DFT results

According to DFT-PBE, a sheet of LiO4Br has a conduction band minimum below the vacuum level of 4.7 eV. According to PET-OMAD-S (machine-learned potential), ordered InP₀.₅Sb₀.₅ (space group R3m, rhombohedral) has a cell volume per atom of 30 Å^3/atom. According to MACE-MPA-0 (machine-learned potential), ZrSnSe₄ (space group P2/m, monoclinic) (remark: doubtful: it includes the strain energy of another functional's geometry) has a ΔHf of -0.8 eV atom⁻¹. At the r2SCAN+rVV10 level, Si-III (110) (film thickness: 14.1 Å, termination: H) (remark: doubtful: the gap is so narrow that the bands may be crossed or inverted) shows a calculated Eg of 0.1 eV. Measurements on bulk Si (BC8, Ia-3) find a band gap of 0.03 eV (direct). At the vdW-DF-C09 level, LuGaB₄ (space group Cmmm, orthorhombic) (remark: doubtful: it includes the strain energy of another functional's geometry) shows a ΔHf of -0.4 eV atom⁻¹. At the PBE+D3(BJ) level, a P substitutional on S (site 1 of 5) in Nb₂W₂S₅Se₃ (space group P3m1, trigonal) (1/15 substitution) shows a substitution energy E_sub of 1.9 eV. At the PET-OMat-S (machine-learned potential) level, Fe2Ni3Al5 (space group C2/m) shows a K0 of 165 GPa. At the PBE+D3(BJ) level, a neutral Si-site vacancy in CSi₂O₆ (space group C2, monoclinic) (cell size N_atoms = 36) shows a net spin magnetisation per cell of 4 Bohr magnetons and a maximum local spin moment of 0.850 Bohr magnetons. According to vdW-DF, TiTaGe₂Si₂ (110) (space group F222, orthorhombic) (8.4 Å thick) (remark: doubtful: it includes the strain energy of another functional's geometry) has a surface energy γ of 1.8 J/m². According to DFT-PBEsol, Ta₂Ga₃ (space group P4/m, tetragonal) has an elastic stiffness c33 of 199.0 GPa and an elastic stiffness c44 of 91.84 GPa. According to PBE+D3(BJ), chalcopyrite CuGaSe₂ (110) (5.9 Å thick) has a calculated Eg^dir of 0.931 eV. In the lab, bulk CuGaSe2 (chalcopyrite, I-42d) shows a band gap of 1.63 eV (298 K). According to DFT (LDA), Al substituting for Si (site 1 of 2) in SnSi3O8 (space group C2/m) (1 in 9) has an a of 8.543 angstrom, a length of lattice vector b of 5.684 angstrom, a unit-cell edge length c of 4.337 angstrom, an average distance from the dopant site to its 6 nearest neighbors of 1.890 angstrom and a change in cell volume per atom of 1.165 %.